Calculated properties

formula; symmetry; case; method; remark; result
monoclinic HfO2; P21/c; interstitial Fe, charge 0, spin 1, about C1 symmetry, nucleus: O with 3 Hf at 2.06 to 2.11 Å, 2.41 Å from the atom with the most spin; DFT-HSE06; -; "a_iso(¹⁷O) -10.9 MHz; electron–nuclear dipolar coupling constant T for ¹⁷O (A∥ = A_iso + 2T) -2.03 MHz; nuclear quadrupole coupling constant of ¹⁷O -0.98 MHz; EFG asymmetry (V_xx − V_yy)/V_zz 0.88; net unpaired spin inside the atomic Voronoi polyhedron 0.009 electrons; s contribution to the site's PAW-sphere spin magnetisation 0.003 electrons"
HfZrO4; Pc; Ga on Hf's site, polar orthorhombic phase, Hf and Zr in alternate (001) planes, charge 0, spin 1/2, about C1 symmetry, nucleus: O with 1 Hf at 2.03 Å, 1 Ga at 2.05 Å and 1 Zr at 2.15 Å, 2.55 Å from the atom with the most spin; PBEsol on HSE06 geometries; a lower, rearranged state exists; "a_iso(¹⁷O) -10.1 MHz; electron–nuclear dipolar coupling constant T for ¹⁷O (A∥ = A_iso + 2T) -22.0 MHz; nuclear quadrupole coupling constant of ¹⁷O -1.92 MHz; net unpaired spin inside the atomic Voronoi polyhedron 0.141 electrons"
α-quartz SiO₂; -; Nb_Si, charge 0, spin 1/2, about C2 symmetry, nucleus: O with 1 Si at 1.61 Å and 1 Nb at 1.89 Å, 1.89 Å from the atom with the most spin, mean of 2 alike; r2SCAN on HSE06 geometries; in a test radical the isotropic part was over 25% off the all-electron value; "a_iso(¹⁷O) -2.53 MHz; electron–nuclear dipolar coupling constant T for ¹⁷O (A∥ = A_iso + 2T) -7.59 MHz"
alpha-Al₂O₃; R3̄c, no. 167; V_O-C_Al pair, charge 0, spin 1/2, about C1 symmetry, nucleus: O with 4 Al at 1.80 to 2.03 Å, 2.41 Å from the atom with the most spin; PBEsol on HSE06 geometries; this charge is never the stable one; "a_iso(¹⁷O) -13.3 MHz; electron–nuclear dipolar coupling constant T for ¹⁷O (A∥ = A_iso + 2T) -6.84 MHz; nuclear quadrupole coupling constant of ¹⁷O 2.51 MHz; net unpaired spin inside the atomic Voronoi polyhedron 0.043 electrons"
monoclinic ZrO2; P21/c; vacancy of O, charge +1, spin 1/2, on the O site with 3 Zr at a mean 2.09 Å, about C1 symmetry, nucleus: O with 4 Zr at 2.13 to 2.31 Å, 6.09 Å from the atom with the most spin; DD-PBE0 on HSE06 geometries; -; "a_iso(¹⁷O) -12.7 MHz; electron–nuclear dipolar coupling constant T for ¹⁷O (A∥ = A_iso + 2T) -1.37 MHz; nuclear quadrupole coupling constant of ¹⁷O -0.97 MHz; net unpaired spin inside the atomic Voronoi polyhedron 0.010 electrons"
indium gallium zinc oxide (InGaZnO₄); P2/m, no. 10; V_Ga-W_In pair, Ga and Zn ordered in rows, charge +2, spin 1, on the In site with 6 O at a mean 2.19 Å, about C1 symmetry, nucleus: O with 2 Zn at 1.96 to 1.97 Å and 1 Ga at 2.16 Å, with the most spin; PBEsol on HSE06 geometries; -; "a_iso(¹⁷O) -11.2 MHz; electron–nuclear dipolar coupling constant T for ¹⁷O (A∥ = A_iso + 2T) -44.4 MHz; nuclear quadrupole coupling constant of ¹⁷O -8.52 MHz; net unpaired spin inside the atomic Voronoi polyhedron 0.617 electrons"
β-Ga₂O₃; C2/m, no. 12; Cr_Ga, charge +2, spin 1/2, on the Ga site with 4 O at a mean 1.84 Å, about Cs symmetry, nucleus: O with 1 Cr at 1.71 Å and 2 Ga at 1.92 to 2.13 Å, 1.71 Å from the atom with the most spin, mean of 2 alike; r2SCAN on HSE06 geometries; in a test radical the isotropic part was over 25% off the all-electron value; "a_iso(¹⁷O) 1.73 MHz; electron–nuclear dipolar coupling constant T for ¹⁷O (A∥ = A_iso + 2T) -9.41 MHz"
wurtzite ZnO; P6₃mc, no. 186; Co_Zn, charge 0, spin 3/2, about C3v symmetry, nucleus: O with 4 Zn at 1.97 to 1.98 Å, 4.98 Å from the atom with the most spin, mean of 9 alike; r2SCAN on HSE06 geometries; in a test radical the isotropic part was over 25% off the all-electron value; "a_iso(¹⁷O) -0.60 MHz; electron–nuclear dipolar coupling constant T for ¹⁷O (A∥ = A_iso + 2T) -0.18 MHz"
HfSiO4; I41/amd; vacancy of O next to interstitial H, charge -2, spin 1/2, about C1 symmetry, nucleus: O with 1 Si at 1.62 Å and 2 Hf at 2.09 to 2.27 Å, 2.27 Å from the atom with the most spin; DD-PBE0 on HSE06 geometries; -; "a_iso(¹⁷O) -6.53 MHz; electron–nuclear dipolar coupling constant T for ¹⁷O (A∥ = A_iso + 2T) -3.87 MHz; nuclear quadrupole coupling constant of ¹⁷O -3.26 MHz; net unpaired spin inside the atomic Voronoi polyhedron 0.038 electrons"